First-principles data

- Al2CuNaTe4 (Pmn21): r²SCAN+rVV10 formation energy per atom -0.54 eV atom⁻¹
- TaHg4Bi2F12 (P1): r²SCAN+rVV10 mass density 7.89 g/cm³, energy relative to competing phases 60 meV per atom, cohesive energy per atom 3.77 eV atom⁻¹, density of states at the Fermi energy 0.05 per eV per atom
- In4LaTlI4Br4 (I-4): r²SCAN formation energy per atom -1.06 eV atom⁻¹
- MgSnVO3F3 (P21/c): r²SCAN (remark: the magnetic order is undecided) maximum atomic magnetic moment μ_max 1.47 Bohr magnetons, spontaneous magnetization 0.23 T, E(lowest non-FM order) − E(FM) 0.0 meV per magnetic atom
- Ba11RaTe4O24 (I41/a), temperature: 300: Boltzmann equation in r²SCAN+rVV10 r2SCAN BTE lattice thermal conductivity at 300 K, averaged over x, y and z 0.75 W m-1 K-1, lattice thermal conductivity along the least conductive direction at 300 K (BTE, r2SCAN) 0.63 W m-1 K-1, anisotropy factor κ_lat(max)/κ_lat(min) at T = 300 K from the BTE with the r2SCAN meta-GGA 1.27, mean relative phonon linewidth at 300 K (dispersion-corrected r2SCAN) 4.6 %, relative coherence contribution to the lattice thermal conductivity at 300 K (dispersion-corrected r2SCAN) 55 %
- NiFeSi2 (P21): r²SCAN (remark: the magnetic order is undecided) maximum atomic magnetic moment μ_max 0.50 Bohr magnetons, spontaneous magnetization 0.00 T, Fermi-level spin polarization magnitude 0.00 %, E(lowest non-FM order) − E(FM) -2 meV per magnetic atom
- Zr4N5 (C2/m): PBEsol mass density 6.20 g/cm³, energy relative to competing phases 0 meV per atom, density of states at the Fermi energy 0.21 per eV per atom
- TcLaNa2O6 (P21): r²SCAN formation energy per atom -2.25 eV atom⁻¹
- HfSc2B6 (P6/mmm): r²SCAN bulk modulus B0 214 GPa
- ThCr2Si2-type Ir2LaSi2 (0 0 1): r²SCAN E_vac − EF 2.28 eV
- ZnMg2S3 (Imm2): r²SCAN mass density 2.70 g/cm³, energy relative to competing phases 29 meV per atom, cohesive energy per atom 3.70 eV atom⁻¹
- Al6Cu6Si11P20Se4 (P1): HSE06 cell volume per atom 19.1 Å³/atom
- AlOsW (I4mm): r²SCAN mass density 15.40 g/cm³, cohesive energy per atom 6.81 eV atom⁻¹, density of states at the Fermi energy 0.434 per eV per atom
- Ag2GeO3 (P42/n): HSE06 theoretical direct gap Eg^dir 1.60 eV
- Bi3Y2Te (P4mm): r²SCAN theoretical electronic band gap 0.00 eV
- Fe2CoS3 (Pmmn): r²SCAN bulk modulus B0 24 GPa